Simulation summary

1. hexagonal YGaO3 [P63cm]: r2SCANh net magnetization 0.00 μB/atom
2. Ge3Se4 [No. 12]: r²SCAN net magnetization 0.00 μB/atom
3. Tc2Co [Cmcm]: r²SCAN net magnetization 0.00 μB/atom
4. Dy2(CN2)NCl [No. 65]: r2SCAN+rVV10 (remark: 4f moments left out) net magnetization 0.00 μB/atom
5. SiSe [No. 63]: r2SCAN+D4 net magnetization 0.00 μB/atom
6. SrRu2O8 (strontium ruthenium oxide) [No. 148]: r²SCAN net magnetization 0.18 μB/atom
7. Y3MnCo8 [R3m]: r²SCAN net magnetization 1.19 μB/atom
8. Ba-Rh-Bi compound BaRhBi2 [No. 63]: GGA-PBEsol net magnetization 0.00 μB/atom
9. Ag-Au-Sn compound Ag4Au4Sn [No. 139]: r2SCAN+rVV10 net magnetization 0.00 μB/atom
10. K3Se2S [No. 189]: r²SCAN net magnetization 0.00 μB/atom
11. Zn3BeSe4 (zinc beryllium selenide) [No. 215]: r²SCAN net magnetization 0.00 μB/atom
12. Sr-Cu-Ga compound Sr2CuGa7 [No. 99]: r²SCAN net magnetization 0.00 μB/atom